Calculated properties

formula  symmetry  system  theory  remark  A_iso(¹⁷⁷Hf) [MHz]  ¹⁷⁷Hf anisotropic hyperfine parameter b (A∥ = a + 2b) [MHz]
monoclinic HfO2  P21/c, monoclinic  complex of lanthanum substituting for hafnium and nitrogen substituting for oxygen (LaHf–NO), charge -1, spin 1/2, on the O site with 4 Hf at a mean 2.20 Å, about C1 symmetry, nucleus: Hf with 6 O at 2.05 to 2.24 Å and 1 N at 2.24 Å, 2.24 Å from the atom with the most spin  DD-PBE0 on HSE06 geometries  this charge is never the stable one; the isotropic part lacks core polarization  -17.6  -0.91
ordered Hf0.5Zr0.5O2  Pc, monoclinic  complex of tungsten substituting for hafnium and yttrium substituting for hafnium (WHf–YHf), polar orthorhombic phase, Hf and Zr in alternate (001) planes, charge -1, spin 1, about C1 symmetry, nucleus: Hf with 7 O at 2.05 to 2.25 Å, 3.53 Å from the atom with the most spin  PBEsol on HSE06 geometries  hardly checked against measurements for such a metal; the isotropic part lacks core polarization  4.35  0.32
HfSiO4  I41/amd, tetragonal  complex of boron substituting for silicon and an oxygen vacancy (BSi–VO), charge +2, spin 1/2, about Cs symmetry, nucleus: Hf with 7 O at 2.08 to 2.25 Å, 2.25 Å from the atom with the most spin  DD-PBE0 on HSE06 geometries  the isotropic part lacks core polarization  -16.6  -0.84